1. MgPd2 (space group Pnma): RPBE adsorption energy of O by RPBE 0.48 eV, adsorption energy of C by RPBE 2.64 eV, adsorption energy of C less that of O by RPBE 2.164 eV
2. Zr2Nb3Re (space group R-3m), (10-14) facet: r²SCAN surface energy 2.46 J/m²
3. Hf6PtSn2 (space group P-62m), (21-31) facet: r²SCAN surface energy 1.92 J/m²
4. Sc3TiN4 (space group Cmmm): r²SCAN bulk modulus 234 GPa